Simulation summary

Calculations on cubic IrRhCdGa in No. 216 with LDA+SOC yield a lowest q = 0 optical phonon frequency ν_opt (minus sign if imaginary) of 144.7 1/cm. Calculations on famatinite (Cu₃SbS₄) (+2% [100] uniaxial strain, lateral dimensions fixed) with DFT (r2SCAN) yield a density of states within about 0.2 eV of the Fermi energy of 0.169 states/eV per atom, an elastic strain energy of 2.439 meV/atom and a uniaxial stress (tension positive) of 1.958 GPa. Calculations on tetragonal HfPd₂Au in No. 139 with rVV10 yield an atomic volume of 17.3 Å³/atom. With OFR2, we obtain for In3Ga2Bi2 in C2/m (remark: doubtful: it relaxed to a cell whose proportions differ from the given one's by over 8%) a ΔEf of 0.06 eV/atom. With Stillinger-Weber (force field), we obtain for wurtzite ZnS in P63mc (+0.75% shear strain between [0001] and [1-100]) an elastic strain energy of 0.071 meV/atom and a shear stress of 0.151 GPa. Calculations on Rh2Ni3 in Immm (-1.5% biaxial strain in the (100) plane, other dimensions held) with SevenNet-l3i5 (machine-learned potential) yield a lowest q = 0 optical phonon frequency ν_opt (minus sign if imaginary) of 94.22 1/cm. With PET-MAD-S 1.6 (machine-learned potential), we obtain for tetragonal Cd₂SePo in No. 122 an atomic volume of 33.2 Å³/atom. Calculations on monoclinic TaNbRuCu in No. 10 with DFT-LDA yield an atomic volume of 14.8 Å³/atom. With DFT (PBEsol), we obtain for tetragonal CsNaCdS₂ in No. 119 an atomic volume of 27.0 Å³/atom. Calculations on monoclinic Cs₂CaZn₂Se₃S in No. 8 (constrained to the Cs₂SrZn₂Se₃S lattice) with DD-r2SCANH yield a computed Eg^dir of 3.694 eV. Calculations on tetragonal MgTiIrPt in No. 119 with HISS yield a computed E_gap of 0.00 eV. Calculations on Zn2Cd3S2Te3 in Imm2 with hybrid DFT (HSE06) yield a highest zone-center phonon frequency of the computed cell of 288.0 1/cm and a formation energy referenced to the Imm2 phases of Cd₅S₂Te₃ and Zn₅S₂Te₃ of -2.549 meV/atom. Calculations on trigonal Ti₂MoC₂Si in No. 156 with DFT (PBEsol) yield a lowest q = 0 optical phonon frequency ν_opt (minus sign if imaginary) of 82.64 1/cm. With DFT (r2SCAN), we obtain for orthorhombic Mg₃ZnO₄ in No. 65 (under biaxial strain of -1% in the (001) plane) an average lattice thermal conductivity at room temperature of 23.64 W/m·K and a mean κ_lat of the monoisotopic crystal at room temperature of 24.75 W/m·K. With DFT (r2SCAN), we obtain for rhombohedral CuAuSn in No. 166 a ΔEf of 0.00 eV/atom. Calculations on tetragonal CdHg₃S₄ in No. 121 with DFT (r2SCAN) yield a theoretical density of 6.759 g/cm^3, an average nearest-neighbour interatomic distance of 2.553 Å, a lattice parameter a of 5.915 Å, a lattice constant c of 11.83 Å and an average nearest-neighbor distance at the 4-coordinate Cd site of 2.545 Å. Calculations on triclinic PdSe₂Br₆ in No. 2 (P = 4 GPa) with HSE06+D3 yield a lowest q = 0 optical phonon frequency ν_opt (minus sign if imaginary) of 48.53 1/cm. With DFT (PBEsol), we obtain for tetragonal YCuP₂ in No. 119 a bulk modulus B of 110 GPa. Calculations on LiBSnO4 in I-4 with MACE-MPA-0+D3(BJ) (machine-learned potential) yield an atomic volume of 11.0 Å³/atom. With HSE06+BSE, we obtain for trigonal LiTlZrF₆ in No. 149 an Eb^exc of the direct-exciton ground state of 2.015 eV, an optical gap (lowest bright exciton) of 5.042 eV and a real part of the complex refractive index at 589 nm with excitonic effects of 1.691. Calculations on monoclinic Cd₂Sn₂As₂BiSb in No. 5 (uniaxial strain ∥ [100]: -1.2%) with PBE0 yield an atomic volume of 31.9 Å³/atom. Calculations on monoclinic SrGdO₄ in No. 8 with hybrid DFT (HSE06) yield a Debye temperature (elastic) of 280.7 K. Calculations on orthorhombic Ag₂CuMg in No. 25 with HSE03 yield an atomic volume of 16.6 Å³/atom. Calculations on tetragonal MgNb₂Ir₃ in No. 123 with PET-OMAD-S (machine-learned potential) yield a ΔEf of -0.47 eV/atom.